r2SCAN+rVV10//rev-vdW-DF2 gives the reaction Al(CH3)3Br* → Al(CH3)3* + Br* on Al/Sc-terminated Al3Sc(111) (remark: this method puts whole depositions too far uphill; an adsorbate has partly split) a reaction energy with each species adsorbed separately of -0.45 eV.